First-principles data

Ca-Ni-Cu compound CaNi₂Cu₃ (Cmmm) by r2SCAN -> calculated band-gap energy 0.0 eV
KSnIO₆ (P312) by HSE06 -> calculated band-gap energy 4.3 eV
Ba3Se2S (P-3m1) by r2SCAN+rVV10 -> calculated band-gap energy 2.3 eV
Ba₂O(SeO₄) (C2/m) by r2SCAN0 -> calculated band-gap energy 5.0 eV
cubic ZnIn₂S₄ by HSE06 -> calculated band-gap energy 2.4 eV; vs experiment: band gap 2.4 eV (spinel, 80 K, photoluminescence and resonant Raman)
CrB-type LaGa (Cmcm) by PBEsol -> calculated band-gap energy 0.0 eV
TiGeO₄ (P4̄2₁m) by HSE06 -> calculated band-gap energy 3.3 eV
Ca3(BO3)2 (R-3c) by r2SCANh -> calculated band-gap energy 6.6 eV